{"formula": "Ba2YO3", "sg": "P-3m1", "xc": "r2SCAN+rVV10", "volume [Å³/atom]": 17.8}
{"formula": "NiCrO4", "sg": "Cmcm, No. 63", "case": "(1 1 2) face", "xc": "DFT (r2SCAN)", "surface energy [J/m2]": 0.64}
{"formula": "FeTeS", "sg": "Pmn21, No. 31", "xc": "DFT (r2SCAN)", "density [g/cm³]": 6.91, "cohesive energy [eV/atom]": 3.49}
{"formula": "YMgScO4", "sg": "Pnma, No. 62", "case": "Ar_{i}", "xc": "the study of a defect (r2SCAN, against HSE06's band edges)", "defect's formation energy in mid-gap, under the growth that favours it [eV]": 6.64, "interstitial's formation energy in mid-gap, from its element [eV]": 6.64}
{"formula": "LaBiMgTiO6", "sg": "R3, No. 146", "case": "Li_{i}", "xc": "the study of a defect (r2SCAN, against HSE06's band edges, with one trapped carrier's self-interaction removed)", "defect's formation energy in mid-gap, under the growth that favours it [eV]": 2.03, "mid-gap cost of interstitial Li from its element [eV]": -0.35}
{"formula": "VRe3C2", "sg": "P63/mmc, No. 194", "xc": "DFT-PBEsol", "bulk modulus [GPa]": 381}
{"formula": "Al2(AsO4)(PO4)", "sg": "P3221, No. 154", "xc": "DFT (r2SCAN)", "net magnetic moment [μB/atom]": 0.00}
{"formula": "ScIrTe", "sg": "F-43m, No. 216", "xc": "DFT (r2SCAN)", "formation energy [eV/atom]": -1.02}